| Formula | Symmetry | Case | Functional | Remark | Result |
|---|---|---|---|---|---|
| CuNa2F4 | P2_1/c, no. 14 | start: r²SCAN | spin-polarised G0W0@r²SCAN (with r²SCAN+U's spin-orbit coupling added) | - | E_g (r²SCAN+G₀W₀+SOC) 5.94 eV; conduction band edge spin splitting (r2SCAN+G0W0 with SOC) 1.50 eV; position of the lowest empty d state relative to the CBM from r²SCAN-based G₀W₀ with spin-orbit coupling 0.00 eV |
| Ta4NbC4 | I4/m | (001) surface | r2SCAN meta-GGA | on (001), with the saddle 0.12 eV below the gas | r2SCAN H2O(g) dissociative chemisorption barrier 0.00 eV |